Calculated properties

Formula	Case	Theory	Remark	Result
Hf(NMe2)4 adsorbed on fluorinated wurtzite ZnO(0001), with 5.6 bridging F per nm²	molecular adsorbate, areal density 0.92 nm⁻²	RPBE-D3//r²SCAN+rVV10	not checked against measurements; the gap nearly closes, so it's sensitive to the cell and method; the slab has an unscreened polarization field; a bond of the surface opens	electronic adsorption energy ΔE_ads, exothermic negative -3.59 eV
outward diffusion of N at the Si-terminated tetragonal WSi2(112) surface	the most weakly bound atom of an adsorbed layer of 9.7 N atoms/nm² (8 per cell), with the others left on the surface, from its most stable site 2.15 to 4.3 Å deep to that up to 2.15 Å deep	BEEF-vdW + harmonic transition-state theory on rescaled rev-vdW-DF2 geometries and vibrations	not checked against measurements; the layer reconstructs the surface, and other reconstructions may be lower	log₁₀[k(200 °C)/s⁻¹] 4.3; log₁₀[k(300 °C)/s⁻¹] 5.8; log₁₀[k(400 °C)/s⁻¹] 6.9